DFT results

Compound; Symmetry; Method; Result
cesium titanium sulfide (CsTiS2); Ama2; r2SCAN+rVV10; total magnetic moment per atom 0.00 μ_B/atom
yttrium titanium silicide (Y2TiSi2); P4/mbm; DFT (r2SCAN); "principal component of the electric field gradient at the silicon site 2.44 ×10²¹ V/m²; silicon electric field gradient (EFG) asymmetry parameter 0.09"
nickel sulphide; P42/mnm; DFT (r2SCAN); "average Bader volume of Ni 11.7 Å3; average Bader volume of S 20.3 Å3"
ordered CuGe0.5Si0.5As2; I-4; DFT (r2SCAN); "As 4s orbital occupancy per atom 1.7; centre of gravity of the occupied As 4s states with respect to the Fermi energy -11.04 eV; As 4p orbital occupancy per atom 3.7; centre of gravity of the occupied As 4p states with respect to the Fermi energy -3.24 eV"
sodium thallium fluoride (NaTl3F6); Fm-3m; DFT (r2SCAN); "nearest-neighbour bond length d(Tl–F) 2.16 Å; nearest-neighbour bond length d(Na–F) 2.23 Å"
intermetallic BaMg2NiZn; P4/mmm; DFT (r2SCAN); "interband part of Im ε(ω) at a photon energy of 3 eV 14; interband part of Im ε(ω) at a photon energy of 5 eV 4.4"
protactinium iron boride (PaFe2B6); Immm; DFT (r2SCAN); "interband part of Im ε(ω) at a photon energy of 3 eV 11; interband part of Im ε(ω) at a photon energy of 5 eV 9.9"
C14H12CoN4O2; C2/c; r2SCAN+rVV10; "nearest-neighbour bond length d(C–H) 1.08 Å; nearest-neighbour bond length d(C–N) 1.19 Å; nearest-neighbour bond length d(C–O) 1.20 Å; first-neighbor distance r(C–C) 1.38 Å; nearest-neighbour bond length d(Co–N) 1.91 Å"
LiUO2(BO3); P21/c; DFT (r2SCAN); ΔE(VB1–VB2) 0.00 eV
CeU2O6; Immm; r2SCAN+U; "nearest-neighbour bond length d(U–O) 2.34 Å; nearest-neighbour bond length d(Ce–O) 2.39 Å"
manganese(II) bisulfate; P21/c; r2SCAN+U; "O 2p orbital occupancy per atom 4.9; band center ε_2p − E_VBM of occupied O states -4.13 eV"
silver mercury tin fluoride (Ag2HgSnF8); P2/m; r2SCAN shifted to the HSE06 gap; "long-wavelength refractive index 1.61; electronic part of the relative permittivity (εel) 2.59; index of refraction n for 589 nm light 1.64; long-wavelength Δn 0.107; refractive-index anisotropy at 589 nm 0.133; direct absorption onset at α = 1 μm⁻¹ 3.05 eV"